Relaxed structures from a DFT study of dicobalt hexacarbonyl tert-butylacetylene adsorbed on hydroxylated bixbyite Y2O3(111), with 3.1 bridging OH per nm²

They can include metastable forms and reference structures, such as a clean host or a free molecule. Learned potentials proposed many of the starting structures, and made any amorphous part.

A slab (C12Co2H22O84Y48), relaxed in r2SCAN+rVV10 with the first 49 atoms held:
168
Lattice="14.9658 0 0 -7.4829 12.9608 0 0 0 35" pbc="T T F"
H -1.825 3.313 5.002
H 5.525 9.718 5.001
H -3.696 12.884 5
H 0.259 6.599 5.153
H -1.896 9.438 5.152
H 1.629 9.884 5.155
O -1.912 3.443 5.949
O 5.454 9.578 5.948
O -3.539 12.895 5.947
O 0.044 6.606 6.089
O -1.782 9.615 6.089
O 1.737 9.692 6.09
O 3.625 6.319 6.573
O -3.821 6.657 6.573
O 0.195 12.936 6.573
O 10.947 0.073 6.771
O 9.253 3.142 6.771
O 2.075 3.438 6.77
O 5.58 3.372 6.772
O 7.615 6.438 6.772
O 9.425 9.44 6.77
Y -1.958 5.545 7.085
Y 3.656 8.487 7.086
Y -1.699 11.879 7.085
Y 3.739 2.058 7.239
Y 7.326 2.067 7.162
Y 11.31 2.204 7.24
Y 9.509 5.306 7.162
Y 5.612 5.577 7.162
Y 7.397 8.688 7.24
Y 1.765 5.472 7.426
Y -0.001 8.637 7.362
Y -3.624 8.691 7.426
Y 1.857 11.748 7.427
Y 0.221 2.395 7.503
Y -5.519 11.567 7.505
Y 5.295 11.95 7.504
O 1.839 0.818 7.775
O 13.335 1.179 7.775
O 7.274 10.954 7.776
O 5.481 0.798 8.087
O 11.531 4.343 8.086
O -0.264 4.528 8.118
O 5.435 7.81 8.087
O 3.69 10.464 8.118
O -3.429 10.92 8.118
O -1.657 7.545 8.301
O 1.773 7.75 8.301
O -0.12 10.617 8.302
O 7.571 2.314 9.303
O 5.707 5.247 9.308
O 9.18 5.403 9.311
O 11.028 1.929 9.473
O 3.641 2.445 9.469
O 7.784 8.578 9.483
O 2.058 5.172 9.643
O -4.036 8.6 9.644
O 1.987 12.147 9.641
O 0.231 2.155 9.73
O -5.745 11.685 9.729
O 5.492 12.076 9.736
Y 2.101 0.947 10.104
Y 13.091 1.346 10.113
Y 7.253 10.668 10.084
Y 5.618 1.333 10.186
Y 10.997 4.191 10.188
Y 5.861 7.412 10.19
Y 0.013 4.331 10.326
Y -3.754 10.782 10.326
Y 3.704 10.801 10.334
Y 7.493 4.312 10.359
Y 9.133 1.214 10.481
Y 3.98 4.429 10.459
Y 1.893 7.321 10.549
Y 9.358 7.294 10.514
Y -2.088 7.684 10.544
Y 0.198 10.938 10.527
O -0.184 6.506 10.933
O 1.939 9.536 10.915
O -1.774 9.905 10.917
O 4.019 0.015 10.997
O 12.937 3.477 11.003
O 5.479 9.459 10.993
O 7.185 0.064 11.178
O 11.335 6.189 11.192
O 3.965 6.705 11.224
O 5.781 3.223 11.379
O 9.277 3.385 11.384
O 7.406 6.319 11.394
O 13.171 0.859 12.338
O 1.642 1.12 12.328
O 7.6 10.988 12.332
O 0.283 4.122 12.523
O -4.087 10.649 12.529
O 9.554 0.818 12.564
O 3.415 4.259 12.556
O 9.51 7.83 12.621
O 3.76 11.049 12.589
O 0.149 10.642 12.841
O 1.724 7.503 12.903
O -1.807 7.8 12.857
Y 5.732 9.943 13.128
Y -1.759 3.158 13.212
Y -0.168 6.242 13.176
Y 2.056 9.742 13.226
Y -2.02 10.004 13.169
Y -3.88 12.9 13.21
Y 0.001 0.021 13.274
Y 3.634 6.271 13.394
Y -3.711 6.571 13.432
Y 0.067 12.919 13.426
Y 9.373 3.038 13.538
Y 5.463 3.289 13.531
Y 11.301 0.133 13.616
Y 1.932 3.054 13.576
Y 7.66 6.532 13.558
Y 9.187 9.712 13.636
O 7.354 2.192 13.901
O -2.027 5.198 13.871
O 9.432 5.239 13.888
O 5.681 5.462 13.868
O 7.238 8.644 13.927
O -1.966 12.147 13.856
O 3.808 1.964 14.076
O 11.365 2.301 14.087
O 4.167 8.505 14.215
O -0.053 2.034 14.55
O 5.797 11.899 14.492
O -5.692 12.023 14.516
O 1.858 5.189 14.647
O 1.921 12.052 14.615
O -3.842 8.76 14.685
H 5.898 11.623 15.414
H -0.281 2.027 15.484
C 3.742 8.762 15.461
O 2.658 9.379 15.548
H 1.958 11.706 15.511
H -5.626 12.12 15.47
H 1.849 5.352 15.595
H -3.724 8.78 15.639
O 7.186 6.694 16.202
O 8.264 9.921 16.336
C 6.208 7.284 16.386
C 7.227 10.066 16.835
O 3.782 12.265 16.894
Co 4.781 8.125 16.998
C 3.587 6.923 17.204
C 4.553 11.459 17.187
O 2.782 6.102 17.342
Co 5.755 10.309 17.757
H 1.692 8.919 18.069
H 2.104 10.624 18.195
C 4.392 9.091 18.632
C 5.615 8.545 18.678
C 1.961 9.709 18.77
C 6.437 11.199 19.103
H 6.321 8.113 19.369
C 3.224 9.342 19.547
H 1.131 9.864 19.464
H 2.719 7.221 19.708
H 3.711 11.419 19.999
O 6.919 11.782 19.963
C 2.977 8.058 20.356
C 3.573 10.473 20.525
H 3.863 7.787 20.934
H 2.148 8.216 21.049
H 4.488 10.249 21.078
H 2.76 10.597 21.244
